the gas-phase reaction Sc(Me-amd)3 → Sc(CH3NC(CH2)NCH3)(Me-amd) + HMe-amd (HMe-amd: N,N'-dimethylacetamidine, Me-amd: N,N'-dimethylacetamidinate) was studied in PBE0-D3(BJ) (remark: the same calculation in ωB97M-V missed its lab check on main-group barriers; the saddle lies below the separated products), where its S(TS) − S(reactants) at 298 K and 1 bar, single step equals -44 J/(mol K).
Within r2SCAN on r2SCAN+rVV10 geometries, a surface O atom (bonded to 3 La, and to Si of the adsorbate; 0.4 Å above the adsorbate-free surface's top heavy atom) beside reacted SiMe3Cl (split into C3H9Si (on O) and Cl (on La)) on bare hexagonal La2O3(0001) (coverage 0.83 per nm²) (remark: other products may be lower) is found to have a Bader atomic charge q(O) in the electronic ground state of -1.57 e.
Within ωB97X-D3(BJ), the gas-phase ligand exchange SnCl2 + SiH3N(CH3)2 → Sn(N(CH3)2)Cl + SiH3Cl is found to have a length of the reacting Sn–Cl bond in the first reactant of 2.35 angstrom, a Mayer's bond order for the reacting tin-chlorine bond in the first-listed reactant of 1.01, a first reactant's Hirshfeld charge on tin of 0.49 e, a second reactant's reacting Si–N bond length of 1.72 angstrom, a Si-N Mayer BO (reacting bond, reactant 2) of 1.11 and a net atomic charge of Si in the second reactant from Hirshfeld analysis of 0.34 e.
An O atom (bonded to 2 In, 1 Ga and 1 Zn at 1.98 to 2.15 Å) in amorphous phase of In-Ga-Zn-O with 2:3:1 cation stoichiometry (quenched sample no. 7, free of defects) was studied in r2SCAN (remark: such values missed their lab check; a learned potential made the glass), where its ¹⁷O quadrupolar coupling constant C_Q equals -1.79 MHz and its quadrupolar asymmetry parameter ηQ equals 0.53.
Within r2SCAN on HSE06 geometries, Ta on Ga's site in zinc-blende GaAs (F-43m) (charge +1, spin 1/2, about D2d symmetry, nucleus: Ta with 4 As at 2.50 Å, part of the defect and with the most spin) is found to have a net unpaired spin inside the atomic Voronoi polyhedron of 0.787 electrons.
interstitial Li in amorphous HfSiO4 (charge state +1, EF at midgap, averaged over the lowest-energy site of each cell) was studied in r2SCAN (remark: not checked against measurements; a learned potential made the glass; the glass settled further in some cells), where its incorporation energy with respect to bulk Li equals -2.78 eV and its solution energy referenced to the isolated Li atom equals -4.36 eV.
Within r2SCAN ΔSCF on r2SCAN+rVV10 geometries, a surface Rh atom (bonded to 9 Rh, and to Ti of the adsorbate; level with the adsorbate-free surface's top heavy atom; one of 2 alike) beside the adsorbed product of the step TiCl3* → TiCl2* + Cl* (earlier: TiCl4 dissociates at its bond to Cl) on bare Rh(111) (coverage 1.01 per nm²) (remark: its lab check passed, but had no case like this; the product may have lower forms) is found to have a binding energy of the Rh 3d5/2 photoemission line (zero at the Fermi level, calibrated using one measured line) of 307.04 eV, a Rh 3d5/2 binding energy shift relative to the substrate peak of -0.18 eV, an initial-state Rh 3d5/2 chemical shift referenced to the substrate signal of -0.48 eV and a ΔBE_final(Rh 3d5/2) vs. substrate peak of 0.30 eV.
Within RPBE//rev-vdW-DF2, the reaction Mo(PF3)3* → Mo(PF3)2* + PF3* on Mo/Si-terminated tetragonal MoSi2(110) (remark: a ligand is bound by another atom than usual; no saddle, and the path may rise further) is found to have a barrier along the proposed path, relative to the adsorbed reactant of 0.03 eV.
Within PBE0-D3(BJ)/SMD//B3LYP-D4, aqueous-phase Si–N bond cleavage by H2O in the silicon nitride model cluster Si(OH)3-NHSiH3 (no added explicit waters, c(etchant) = 1 mol dm⁻³, adduct-free direct pathway) (remark: this method missed its lab check) is found to have a relative Gibbs energy of the pre-reactive complex (25 °C, separated reactants as zero) of 6.5 kJ/mol, a Gibbs free energy of the transition state (Si–O formation, Si–N cleavage) relative to the separated reactants at 25 °C of 128.6 kJ/mol and a ΔG(separated reactants → product complex) at 25 °C of -22.4 kJ/mol.
the C-site vacancy in the interface region of SiO2 on a 4H-SiC(1-100) substrate (at a depth of 2.0 Å in the 4H-SiC from interface 1, site bound to 4 Si) was studied in HSE06 (remark: one site in one model; the defect moves or rebonds away from this site), where its net spin magnetic moment in charge state +2 equals 0.00 μB and its nearest Si–Si spacing across the vacancy for q = +2 equals 3.15 angstrom.
SiHCl2 adsorbed at 5.7 Cl nm⁻² precoverage on the Ni-terminated δ-Ni2Si(100) surface (axes b<a<c) (periodic surface cell of 1.05 square nanometres) was studied in r2SCAN+rVV10//rev-vdW-DF2 (remark: the same calculation in rev-vdW-DF2 missed its lab check on clean surfaces; the layer rearranges into a higher form than its reference, and a lower one may exist), where its formation energy E_f with respect to gaseous HCl, SiH4 and H2 equals -3.13 eV and its E_ads − E_ads(clean surface), positive if weaker equals 0.63 eV.
An ordered monolayer of the phosphonic acid C6H2F5O3P (R-PO(OH)2 → RPO3H* + H*, R = pentafluorophenyl, H* on a surface anion) on unmodified WO3(001) in the monoclinic phase was studied in optB88-vdW on rev-vdW-DF2 geometries (remark: not checked against measurements; a small difference, which magnifies errors; at one density or more, protons moved, so the layer isn't quite the equation's product), where its energy change per molecule added on taking the packing density from 1.84 to 3.69 per nm² (negative if energy is released) equals -2.7 eV.
Within optB88-vdW//rev-vdW-DF2, CH3CCH* → CH2CCH* + H*, Al/Cu-terminated η2-CuAl(001), axes b < c < a (remark: the same calculation in rev-vdW-DF2 missed its lab check; the barrier may be too low, as DFT didn't follow the whole path) is found to have an intrinsic activation energy of the surface step, from the adsorbed reactant of 1.17 eV and a saddle-point energy with respect to the gaseous reactant of -0.89 eV.
Within HSE06 + one-dimensional multiphonon theory, the point defect Co(Mg) in magnesium oxide (No. 225) (M_tot = 1 μ_B at q = +2, M_tot = 0 μ_B at q = +1) (remark: the spin is unsure; other routes probably dominate; such values missed their lab check badly, and real capture can be far faster) is found to have a hole-capture cross section of the +1 charge state at 300 K, direct multiphonon process of 6.4e-24 cm², a hole-capture cross section of the +1 charge state at 450 K, direct multiphonon process of 1.8e-23 cm², a direct multiphonon hole capture coefficient at 300 K for the defect in charge state +1 of 5e-17 cm³/s and an activation energy of the hole capture cross section near 300 K for charge state +1 of 0.07 eV.
Within LAK on r2SCAN geometries, an O atom (bonded to 3 Ga; 1.77 Å from the defect) at interstitial H (charge -1; as a hydroxyl; nearest metals Ga at 2.4 Å, Ga at 2.5 Å, In at 2.6 Å, Ga at 3.0 Å and Ga at 3.1 Å) in amorphous In-Ga oxide (In:Ga = 1:5) (remark: such values missed their lab check; a learned potential made the glass; metals trap two of the electrons, and in HSE06 such forms are almost never as stable as charge +1) is found to have a ¹⁷O quadrupolar coupling constant C_Q of 4.10 MHz.
Within RPBE//rev-vdW-DF2, CH3OH* → CH3* + OH* on Al-terminated NiAl(100) is found to have an intrinsic activation energy of the surface step, from the adsorbed reactant of 0.90 eV and a saddle-point energy with respect to the gaseous reactant of 0.38 eV.
The aluminum recoil atom in aluminum arsenide (No. 216) (144-atom simulation box at 0 K, individual trajectory at recoil energy 10.9 eV, 4 bonded As neighbours, impulse along [-1 1 0.2] at 43° to the direction towards one of them, Al atom 4.0 Å forward along the recoil axis and 0.6 Å off it) was studied in r2SCAN molecular dynamics, where its potential energy relative to the perfect crystal at 36.42 fs equals 5.25 eV, its potential energy relative to the perfect crystal at 55.71 fs equals 7.38 eV, its potential energy relative to the perfect crystal at 81.09 fs equals 8.00 eV, its potential energy relative to the perfect crystal at 120.01 fs equals 8.62 eV, its potential energy relative to the perfect crystal at 183.22 fs equals 7.96 eV and its potential energy relative to the perfect crystal at 270.87 fs equals 7.28 eV.
the reaction CH2C(O)CHC(CH2)O* + O* → CH2C(O)CHC(CH)O* + OH* on the Pt(111) surface was studied in harmonic transition-state theory on r2SCAN+rVV10//rev-vdW-DF2 (remark: the same calculation in rev-vdW-DF2 missed its lab check on barriers), where its log10 of the site-normalized forward rate constant in s⁻¹ at unit coverages, 200 °C equals -4.1, its log10 of the site-normalized forward rate constant in s⁻¹ at unit coverages, 300 °C equals -1.1, its log10 of the site-normalized forward rate constant in s⁻¹ at unit coverages, 400 °C equals 1.0 and its log10 of the reverse rate coefficient in s⁻¹ per surface site at 300 °C, for unit coverages of the reacting species equals 0.8.
the reaction Ru(CH2CHCHCH2)(PhEt)* + O* → Ru(cyclo[C(CHCH3)CHCHCHCHCH])(CH2CHCHCH2)* + OH* on Ru(0001) precovered with 5.0 O per nm² (1.59 nm² cell, PhEt: ethylbenzene) was studied in r2SCAN+rVV10//rev-vdW-DF2 (remark: the same calculation in rev-vdW-DF2 missed its lab check on clean surfaces' barriers; the clean surface's cell may differ in width), where its ΔΔE_TS (covered − clean, each vs. gas phase) equals 0.74 eV.
Within HSE06 on r2SCAN geometries, a Zn atom (bonded to 4 O and 1 H; to 4 O without the defect; 2.02 Å from the defect) at interstitial H (charge -1; as H on metal; nearest metals Zn at 1.7 Å, Zn at 2.0 Å, Zn at 2.4 Å, Zn at 2.5 Å and Zn at 2.9 Å) in a-Ga-Zn-O (cation ratio Ga:Zn = 1:5) (remark: such values missed their lab check; a learned potential made the glass; usually not the lowest form at this charge) is found to have a ⁶⁷Zn NQCC (C_Q) of -17.2 MHz.
Within HSE06 ΔSCF on r2SCAN+rVV10 geometries, an O atom (in C9H21O3Ti; bonded to C and Ti, and to Hf of the surface) of the adsorbed product of the step O-H* + Ti(OiPr)4 → O-Ti(OiPr)3* + iPrOH on hydroxylated (-111) surface of monoclinic HfO2 (2.3 terminal OH/nm², 2.3 bridging OH/nm², 2.3 H2O/nm²) (surface concentration Γ = 0.76 nm⁻²) (remark: not checked against measurements; the product may have lower forms) is found to have a ΔEB(O 1s) relative to O bonded to C and Ti in the free TTIP molecule of -0.45 eV.
Within r2SCAN, the 14 non-hydroxyl O atoms (those within 4 Å of the defect) at interstitial H (charge +1; as a hydroxyl; nearest metals Ga at 2.3 Å, Ga at 2.8 Å, Ga at 2.9 Å, Zn at 2.9 Å and Ga at 3.1 Å) in a-Ga-Zn-O (cation ratio Ga:Zn = 5:1) (remark: not checked against measurements; a learned potential made the glass; without the cell's charged background, about 0.2 eV higher per unit of positive charge) is found to have an average initial-state O 1s core-level binding energy shift relative to the same atoms in the defect-free structure of 0.01 eV.
the reaction [Hg(H2O)6]²⁺ + C5H7O2⁻ ⇌ [Hg(C5H7O2)(H2O)3]⁺ + 3 H2O in aqueous solution (ligand, in any protonation state: acetylacetonate) was studied in PBE0-D3(BJ)/SMD//B3LYP-D4 with 12 explicit outer waters (remark: the same calculation in ωB97M-V/SMD missed its lab check; the method's mean absolute error on like measurements is 3.3 log units), where its log10 of the association constant at 25 °C equals 15.5.
Within r2SCAN, an O atom (bonded to 1 In and 3 Zn; 2.97 Å from the defect) at interstitial H (charge -1; as a hydroxyl; nearest metals Zn at 2.5 Å, Zn at 2.7 Å, Zn at 2.8 Å, Zn at 2.8 Å and Ga at 3.0 Å) in amorphous phase of In-Ga-Zn-O with 1:1:4 cation stoichiometry (remark: not checked against measurements; a learned potential made the glass; metals trap two of the electrons, and in HSE06 such forms are almost never as stable as charge +1; without the cell's charged background, about 0.2 eV higher per unit of positive charge; with the core hole its sign may differ) is found to have an initial-state O 1s core-level binding energy shift relative to the O average in the defect-free film of 0.17 eV and an initial-state ΔBE(O 1s) vs. the same atom without the defect of -0.12 eV.